Simulation summary

Formula, Symmetry, Case, Method, Result, measured
ordered Ga1.5Al0.5AsBi, Pm, -, DFT (PBE), lattice constant a 7.452 Å; unit-cell parameter b 4.301 Å; lattice parameter c 7.506 Å; volumetric mass density 5.881 g/cm3; average nearest-neighbor distance ⟨d_NN⟩ 2.574 Å; interaxial angle β in the conventional cell 109.3 deg, -
W2MoO9, Cmmm, +1.5% uniaxial strain along [010], DFT (PBE), lattice constant a 7.436 Å; unit-cell parameter b 13.09 Å; lattice parameter c 3.827 Å; volumetric mass density 5.420 g/cm3; average nearest-neighbor distance ⟨d_NN⟩ 1.919 Å; shortest bond length from O to its first coordination sphere 1.913 Å, -
ordered TlTa0.5Nb0.5O3, P4/mmm, -, DFT (PBEsol), lattice constant a 4.035 Å; lattice parameter c 8.071 Å; volumetric mass density 9.838 g/cm3; average nearest-neighbor distance ⟨d_NN⟩ 2.183 Å; shortest bond length from O to its first coordination sphere 2.016 Å; first-shell O bond distance (max.) 2.019 Å, -
rutile tungsten(IV) oxide, P42/mnm, -1.2% (001) biaxial strain, DFT (PBEsol), lattice constant a 4.907 Å; lattice parameter c 2.699 Å; volumetric mass density 11.03 g/cm3; average nearest-neighbor distance ⟨d_NN⟩ 1.951 Å; shortest bond length from O to its first coordination sphere 1.951 Å; first-shell O bond distance (max.) 2.032 Å, "unstrained WO2 (monoclinic, P21/c): density 10.8 g/cm³ (298 K)"
AgAl3, Cmmm, -0.8% uniaxial strain parallel to [010], DFT (PBEsol), lattice constant a 5.699 Å; unit-cell parameter b 7.939 Å; lattice parameter c 2.865 Å; volumetric mass density 4.838 g/cm3; average nearest-neighbor distance ⟨d_NN⟩ 2.832 Å; shortest bond length from Al to its first coordination sphere 2.832 Å, -
Ga2AlNAs2, P3m1, -0.75% (0001) biaxial strain, DFT (PBE), lattice constant a 3.776 Å; lattice parameter c 9.336 Å; volumetric mass density 4.758 g/cm3; average nearest-neighbor distance ⟨d_NN⟩ 2.200 Å; shortest bond length from As to its first coordination sphere 2.391 Å; first-shell As bond distance (max.) 2.479 Å, -
EuNi9Si4, I4/mcm, -, PBE+U, lattice constant a 7.827 Å; lattice parameter c 11.46 Å, -
ordered CsSn0.5Ge0.5I3, P4/m, -, DFT (PBE), lattice constant a 8.597 Å; lattice parameter c 6.246 Å; volumetric mass density 4.383 g/cm3; average nearest-neighbor distance ⟨d_NN⟩ 3.243 Å; shortest bond length from Ge to its first coordination sphere 3.000 Å; first-shell Ge bond distance (max.) 3.123 Å, -
HfWN2, P-6m2, +3% uniaxial strain parallel to [1-100], DFT (r2SCAN), lattice constant a 3.214 Å; lattice parameter c 10.15 Å; volumetric mass density 14.57 g/cm3; average nearest-neighbor distance ⟨d_NN⟩ 2.195 Å; shortest bond length from W to its first coordination sphere 2.167 Å; first-shell W bond distance (max.) 2.281 Å, -
ordered In0.5Ga0.5Se, P-3m1, -2.4% (0001) biaxial strain, PBE+D3(BJ), lattice constant a 3.800 Å; lattice parameter c 16.63 Å; volumetric mass density 5.470 g/cm3; average nearest-neighbor distance ⟨d_NN⟩ 2.550 Å; shortest bond length from Ga to its first coordination sphere 2.489 Å; first-shell Ga bond distance (max.) 2.618 Å, -
Nb7Co6 mu phase, -, -0.75% (0001) biaxial strain, DFT (PBE), lattice constant a 4.935 Å; lattice parameter c 26.23 Å; volumetric mass density 9.037 g/cm3; average nearest-neighbor distance ⟨d_NN⟩ 2.542 Å; shortest bond length from Co to its first coordination sphere 2.410 Å; first-shell Co bond distance (max.) 2.995 Å, -
TiSnS4, P3m1, -, PBE+D3(BJ), lattice constant a 3.529 Å; lattice parameter c 11.49 Å; volumetric mass density 3.950 g/cm3; average nearest-neighbor distance ⟨d_NN⟩ 2.497 Å, -